Within HSE06 ΔSCF on r²SCAN+rVV10 geometries, a surface Hf atom (bonded to 6 O, and to O of the adsorbate; 2.0 Å below the adsorbate-free surface's top heavy atom) beside reacted COS (turned into CHO2S (with OH from the slab, on Hf)) on hydroxylated monoclinic HfO2(-111), with 2.3 terminal OH and 2.3 bridging OH per nm² (coverage 0.76 per nm²) (remark: its lab check passed, but had no case like this; other products may be lower; less sure for a transition metal in a compound) is found to have a core-level Hf 4f7/2 binding-energy shift (relative to the substrate's own line) of 0.20 eV.